{"formula": "MgZrN2", "sg": "I41/amd", "case": "O on N's site", "xc": "HSE06", "(0/+1) charge transition level above the VBM [eV]": 1.60, "(0/+1) charge transition level below the CBM [eV]": 0.00}
{"formula": "β-Si3N4", "case": "point defect H_N, site 2c at 1/3 2/3 0.25, in the growth that favours it most", "xc": "r2SCAN with HSE06 band edges", "energy of defect formation with the Fermi level at the gap centre [eV]": 3.95}